formula; space group; functional; result
Ti3Mo2Pt; P4/mmm; r2SCAN; cell volume per atom 15.7 A^3/atom
YbAuSb; P6_3mc; r2SCAN; DOS at E_F with SOC 0.25 per eV per atom